1. a-InGaZnO4 at a low density of 5.53 g/cm³, O atom (neighbours Ga at 1.85 Å (which has 4 O), Ga at 1.87 Å (4 O), Zn at 1.96 Å (4 O)), defect-free, melt-quenched sample 4: r2SCAN ΔSCF (remark: not checked against measurements; a learned potential made the glass) O 1s binding energy relative to the average for oxygen in the defect-free film 0.63 eV